DFT results

wurtzite AlN with Be on 2.08% of the cation sites and O on 2.08% of the anion sites, stress-free, one quasi-random Al47BeN47O cell, uniform polarization reversal through the layered hexagonal structure / DFT-PBEsol (remark: the same calculation in r2SCAN+rVV10 missed its lab check; real films switch at far lower fields) / intrinsic coercive field from the maximum slope of the switching path, forward: 27.7 MV/cm / ideal coercive field from the steepest point of the switching energy profile, backward: 27.6 MV/cm
Si2N2O [Cmc21], vacancy of Si, net spin 0 μB at charge 0 and 1 μB at charge -1, in a metastable form at charge -1 / HISS + one-dimensional multiphonon theory with HSE06 coupling (remark: one charge is never the lowest (negative U); other routes probably dominate; such values missed their lab check badly, and real capture can be far faster) / direct non-radiative multiphonon capture cross-section for holes at 300 K, defect initially in charge state -1: 4.3e-21 cm²
single gas-phase pair of neutral Al and Ga atoms, lowest electronic state found, relative to the separated-atom limit / scalar-relativistic r2SCAN (remark: not checked against measurements) / interaction energy ΔE_int at 0.2 Å: 7703.2 eV / interaction energy ΔE_int at 0.25 Å: 4854.0 eV / interaction energy ΔE_int at 0.3 Å: 3174.1 eV / interaction energy ΔE_int at 0.35 Å: 2148.6 eV / interaction energy ΔE_int at 0.4 Å: 1496.2 eV / interaction energy ΔE_int at 0.45 Å: 1074.0 eV
SiClI₃(ads) → SiI₃(ads) + Cl(ads) on Si-terminated RhSi(011) (MnP type, axes b < a < c) / RPBE//rev-vdW-DF2 (remark: the path may rise further; only an estimate, as no saddle converged; a reactant or product has no intact minimum) / apparent activation energy relative to the gas-phase reactant: 0.46 eV
tantalum disilicide [No. 180], Li dissolved, chemical-potential range limited by precipitation of the pure elements or by vacancies forming spontaneously, without other compounds as competing phases / RPBE on r2SCAN geometries (remark: the same calculation in r2SCAN missed its lab check; this route is in doubt) / activation energy for Si-vacancy-mediated diffusion at equilibrium under Ta-rich conditions, referenced to the most stable site: 1.90 eV / equilibrium Ea for Si-vacancy-assisted diffusion from the ground-state site, Si-rich: 2.64 eV
non-defect Zn-O bond near the interface of a-InGa₃Zn₂O₈ covered by a-HfO₂, 0.3 Å into the amorphous HfO2 from interface 1, total charge 0, reaction: Zn-O + H2 → Zn-H + H-O / DFT-r2SCAN (remark: one path at one site in one model; the bonds that change differ from those named; the end differs between HSE06 and r2SCAN; not checked against measurements) / energy of the reaction-path end point relative to the neutral site and H₂ at infinite separation: 0.60 eV
gas-phase dissociative electron attachment e⁻ + Pd(allyl)(OH) → Pd(allyl)⁻ (rearranged) + OH / B2GP-PLYP-D3(BJ)//ωB97X-D3(BJ) (remark: not checked against measurements) / Eth (thermochemical, 0 K): 2.46 eV
rutile titanium(IV) oxide, Ru-on-Ti substitution (Ru_Ti) / DFT-HSE06 / lowest charge state that is stable: -2 e
amorphous In-Ga-O with In:Ga = 2:1, Ga atom (bonded to 5 O; 2.56 Å from the defect) at interstitial H (charge +1; as a hydroxyl; nearest metals Ga at 2.4 Å, In at 2.4 Å, Ga at 2.6 Å, Ga at 2.6 Å and In at 2.8 Å) / LAK on r2SCAN geometries (remark: such values missed their lab check; a learned potential made the glass; includes a lasting rearrangement of the glass) / NQCC C_Q for Ga-71: -17.3 MHz
zinc blende AlN co-doped with 33.3% Ca and 16.7% V on the cation sites, cell and ions relaxed to zero stress, single Al₂₄Ca₁₆V₈N₄₈ SQS cell / DFT-PBEsol (remark: not checked against measurements) / lattice constant a: 4.653 Å
a free-standing (001) film of 6 cation layers cut from polar orthorhombic (Pca21) Hf0.5Zr0.5O2, polar axis c, Hf and Zr in alternate planes, 1×2 cell, with 1 × (F⁻ added on the positive face and O replaced by F on the negative face) per 53 Å² cell / r2SCAN+rVV10 (remark: not checked against measurements) / mean bond length of fluorine with 2 cation neighbours on the positively polarised face: 2.13 Å / average net atomic charge (Bader) of fluorine with 2 cation neighbors at the polarization's positive face: -0.75 e / mean bond length of oxygen with 2 cation neighbours on the positively polarised face: 1.97 Å / average net atomic charge (Bader) of oxygen with 2 cation neighbors at the polarization's positive face: -1.23 e / mean bond length of oxygen with 3 cation neighbours on the positively polarised face: 2.13 Å / average net atomic charge (Bader) of oxygen with 3 cation neighbors at the polarization's positive face: -1.35 e
Ta(NH₃)I₅/ε-TaN(101̄1) (N-terminated surface) / r2SCAN+rVV10//rev-vdW-DF2 (remark: the same calculation in rev-vdW-DF2 missed its lab check; some starts fell apart, so it may be short-lived) / ΔEf [Ta(s), HI(g), NH₃(g), H₂(g) reference]: -8.87 eV
amorphous In-Ga-Zn-O (In:Ga:Zn = 2:3:1), In atom (with a share of the trapped electrons; neighbours O at 2.19, 2.21, 2.35 and 2.39 Å; nearest metal Ga at 2.83 Å; 3.14 Å from the defect) at interstitial H (charge -1; as a hydroxyl; nearest metals Ga at 2.5 Å, Ga at 2.6 Å, Ga at 2.6 Å, In at 2.9 Å and In at 2.9 Å) / r2SCAN ΔSCF (remark: not checked against measurements; a learned potential made the glass; it may ionize in a larger cell; metals trap two of the electrons, and in HSE06 such forms are almost never as stable as charge +1; without the cell's charged background, about 0.2 eV higher per unit of positive charge) / In 3d XPS binding energy shift vs. the mean over In atoms in the defect-free film: -0.63 eV
amorphous InGaZnO₄ with a low mass density of 4.75 g cm⁻³, O atom (bonded to 2 In and 1 Ga; 2.99 Å from the defect) at an O vacancy (charge 0; the missing O was bonded to 2 In and 1 Zn; nearest metals Zn at 1.6 Å, In at 1.9 Å, In at 2.5 Å, Ga at 3.0 Å and Ga at 3.5 Å) / HSE06 on r2SCAN geometries (remark: such values missed their lab check; a learned potential made the glass) / electric quadrupole coupling constant C_Q of the O-17 nucleus: 4.85 MHz
TiF₄ adsorbed on the bare (110) facet of Mo, molecular adsorbate, areal density 0.89 nm⁻² / r2SCAN+rVV10 (remark: this method missed its lab check) / adsorption energy (negative if bound): -2.10 eV
single gas-phase pair of neutral V and Ru atoms, lowest state found, classical two-body scattering using the repulsive portion of V(R), COM collision energy / scalar-relativistic r2SCAN (remark: not checked against measurements) / momentum-transfer cross section at 100 eV: 3.54 Å² / momentum-transfer cross section at 300 eV: 2.33 Å² / momentum-transfer cross section at 1000 eV: 1.35 Å² / momentum-transfer cross section at 3000 eV: 0.697 Å²
SrTiO₃ in non-crystalline form, reaction Ti-O + H2O → Ti-OH + H-O of one molecule with one Ti-O bond, attack on Ti in one TiO5 unit, breaking a representative 1.83 Å bond to O with 2 Ti and 2 Sr neighbors at 90°, 94° and 129° to that bond / r2SCAN+rVV10 (remark: this method missed its lab check on reaction energies; a learned potential made the glass; other bonds change too; the search is unsure in glasses with a metal; the attacked bond doesn't fully break) / net reaction energy E_rxn (reference: molecule in vacuum and empty glass matrix, negative values favorable): -0.23 eV
the gas-phase dissociative electron attachment e⁻ + InHMe2 → InHMe⁻ + CH3 / r2SCAN-D4//ωB97X-D3(BJ) (remark: not checked against measurements) / Eth (thermochemical, 0 K): 1.24 eV
wurtzite aluminium nitride [No. 186], Ru interstitial defect (Ruᵢ) / r2SCAN with HSE06 band edges (remark: a lower state may be missing; not converged with the cell's size; less sure for a partly filled d or f shell; the host's gap may be too narrow) / (-1/-2) thermodynamic transition level above the valence band edge: 4.97 eV / (-1/-2) thermodynamic transition level below the conduction band edge: 0.63 eV
gaseous SOCl, name: chlorooxosulfur / PBE0-D3(BJ)//ωB97X-D3(BJ) (remark: not checked against measurements; a ground state's spin is unsure) / vertical detachment energy of the anion: 4.02 eV
the reaction SiI3OC(CH3)(CHC(CH3)(O))* → SiI2OC(CH3)(CHC(CH3)(O))* + I* on Co/Si-terminated CoSi(100) / rev-vdW-DF2 (remark: this method missed its lab check; a lower, chelated state may have been missed) / energy barrier for the surface reaction from the adsorbed initial state: 0.25 eV
RuAl2 [Fddd] / RPBE//rev-vdW-DF2 (remark: not checked against measurements) / formation free energy at 200 °C including harmonic vibrational contributions: -0.655 eV per atom / formation free energy at 300 °C including harmonic vibrational contributions: -0.649 eV per atom / formation free energy at 400 °C including harmonic vibrational contributions: -0.643 eV per atom
wet-etch step in which aqueous HF₂⁻ breaks the Si-H bond of the silicon model cluster Si(SiH₃)₂(OH)-H, 3 additional explicit water molecules, 1 M etchant, associative mechanism / PBE0-D3(BJ)/SMD//B3LYP-D4 (remark: this method missed its lab check) / ΔG of the reactant complex vs. separated reactants (25 °C): 16.6 kJ mol⁻¹ / Gibbs free energy of the first transition state (Si-F bond formation) relative to the separated reactants at 25 °C: 57.9 kJ mol⁻¹ / Gibbs free energy of the intermediate (adduct) relative to the separated reactants at 25 °C: 41.3 kJ mol⁻¹ / free energy of the second transition state (Si–H bond breaking and hydrogen transfer) with respect to the isolated reactants at 25 °C: 48.4 kJ mol⁻¹ / ΔG of the product complex vs. separated reactants (25 °C): -47.8 kJ mol⁻¹
zinc-blende Ge₀.₅Si₀.₅ [No. 216], Mg interstitial defect (Mgᵢ), ordered structure, +2 charge state, defect concentration 1×10²⁰ cm⁻³, electron-phonon scattering neglected / PBEsol (partly with r2SCAN force constants) + T-matrix and Boltzmann transport (remark: the same calculation in r2SCAN missed its lab check on dopants that give free carriers; the real, disordered material conducts heat much less well) / average inverse relaxation time for phonon-defect scattering at 0.5 THz: 0.0035 ns⁻¹ / average inverse relaxation time for phonon-defect scattering at 1 THz: 0.074 ns⁻¹ / average inverse relaxation time for phonon-defect scattering at 1.5 THz: 0.56 ns⁻¹ / average inverse relaxation time for phonon-defect scattering at 2 THz: 4.0 ns⁻¹ / average inverse relaxation time for phonon-defect scattering at 3 THz: 51 ns⁻¹ / average inverse relaxation time for phonon-defect scattering at 4 THz: 70 ns⁻¹
amorphous In-Ga-O with In:Ga = 1:5, In atom (neighbours O at 2.05, 2.12, 2.14, 2.19, 2.42 and 2.52 Å; nearest metal Ga at 2.95 Å; 4.65 Å from the defect) at an O vacancy (charge +1; the missing O was bonded to 3 Ga; nearest metals Ga at 1.7 Å, Ga at 1.8 Å, Ga at 2.3 Å, Ga at 2.7 Å and Ga at 3.4 Å) / LAK on r2SCAN geometries (remark: not checked against measurements; a learned potential made the glass; the structure isn't a minimum in HSE06; the isotropic part lacks core polarization; this form is never the stable one in HSE06) / isotropic part of the ¹¹⁵In hyperfine tensor: 39.7 MHz / ¹¹⁵In hyperfine coupling tensor principal component (smallest in magnitude): 35.6 MHz / ¹¹⁵In hyperfine coupling tensor principal component (intermediate in magnitude): 36.4 MHz / largest-magnitude principal value of the ¹¹⁵In hyperfine tensor: 47.0 MHz
diamond cubic elemental silicon [No. 227], Sb-Se pair (Sb_Si–Se_Si), spin-polarized, total moment 0 μB at charge state +1 and 1 μB at charge state 0 / r2SCAN + one-dimensional multiphonon theory with HSE06 coupling (remark: it has rearranged away from the named sites; depends on the cell's size; from an extrapolated curve; such values missed their lab check badly, and real capture can be far faster) / electron capture cross-section σn at 300 K via direct multiphonon emission, defect charge q = +1 before capture: 3.6e-14 cm²
a-SiO₂ with a surface OH coverage of 4.1 per nm², reaction O-[C3H9Si]* + TaCl5 → O-TaCl4* + [C3H9Si]Cl at a full inhibitor layer of (dimethylamino)trimethylsilane (bound by SiMe3(NMe2) + H* → SiC3H9* + C2H7N; 2.8 per nm²), surface cell area 1.45 nm² / optB88-vdW//r2SCAN+rVV10 (remark: not checked against measurements; an unconfirmed saddle; one patch of a glass that a learned potential made; the slab has a lower form) / transition-state energy relative to the separated reactants: 0.83 eV / ETS − EIS, with the adsorbed state as initial state (IS): 1.56 eV
bare (101̄0) face of GaN, O atom (bonded to C, and to Ga of the surface) of intact adsorbed acetic acid, coverage = 1.01/nm2 / HSE06 ΔSCF on r2SCAN+rVV10 geometries (remark: not checked against measurements; at best metastable, as a reacted form is lower) / O 1s XPS chemical shift referenced to the O atom bonded to C in the free AcOH molecule: -3.07 eV
TiN [Fm-3m], Pd on N's site, rich limits set by the pure elements or spontaneous vacancies, ignoring other compounds / optB86b-vdW on r2SCAN geometries (remark: not checked against measurements) / solution energy of Pd under Ti-rich conditions, relative to bulk Pd: 3.85 eV / solution energy of Pd under N-rich conditions, relative to bulk Pd: 6.36 eV
the reaction CH3C(CH3)NCCH3* → CH3C(CH2)NCCH3* + H* on Al-terminated θ-CuAl2(001) / optB88-vdW//rev-vdW-DF2 (remark: the same calculation in rev-vdW-DF2 missed its lab check) / energy barrier for the surface reaction from the adsorbed initial state: 0.98 eV
the gas-phase reaction AlH2(OtBu) → AlH + tBuOH / ωB97M(2)//PBE0-D3(BJ) (remark: not checked against measurements) / reaction enthalpy at 298 K: 249.0 kJ mol⁻¹
BHCl₂/Rh(111) adsorption system / optB88-vdW//rev-vdW-DF2 (remark: the same calculation in rev-vdW-DF2 missed its lab check) / adsorption energy E_ads (negative = bound): -1.62 eV / formation energy relative to HCl(g), BH₃(g) and H₂(g): -3.40 eV